crystal, symmetry, theory, electronic part of the relative permittivity at the r²SCAN level
TlV3O8, No. 11, r²SCAN, 4.91
BeP2O6, No. 12, r²SCAN, 2.03
Hg3Te2I2, No. 199, r²SCAN, 6.95
orthorhombic Sr2ScGaO5, -, r²SCAN, 3.65
Sr3Ga2P4, Pnnm, r²SCAN, 8.47
Cs2YbCl4, No. 139, r²SCAN, 2.86
triclinic K2Mo4O13, -, r²SCAN, 3.40
NaSiBO4, I-4, r²SCAN, 2.46